Calculated properties

- Ag<sub>8</sub>In<sub>3</sub>Sn (Imm2): SevenNet-0 (machine-learned potential) mean atomic volume 19.8 Å^3/atom